Calculated properties

HSE06 on r2SCAN geometries gives an O atom (bonded to 1 In and 2 Ga; 3.64 Å from the defect) at interstitial H (charge -1; as a hydroxyl; nearest metals In at 2.4 Å, In at 2.5 Å, Zn at 2.6 Å, Zn at 2.8 Å and Ga at 3.1 Å) in low-density amorphous InGaZnO$_{4}$ (5.24 g/cm³) (remark: such values missed their lab check; a learned potential made the glass; metals trap two of the electrons, and in HSE06 such forms are almost never as stable as charge +1; includes a lasting rearrangement of the glass) a nuclear quadrupole coupling constant C_Q of ¹⁷O of 5.78 MHz.